Calculated properties

## regular Si-Si bond with added H and Cl near the interface of SiO2 on Si0.75Ge0.25(001) strained to Si, d_int = 1.6 Å (in Si0.75Ge0.25, from interface #1)
HISS results
remark: one site in one model; not checked against measurements
passivation reaction energy (negative if exothermic) exchanging atoms with H2 molecules and Cl2 molecules (Fermi level at mid-gap of Si0.75Ge0.25): -0.27 eV
passivation reaction energy (negative if exothermic) from HCl (Fermi level at mid-gap of Si0.75Ge0.25): 0.74 eV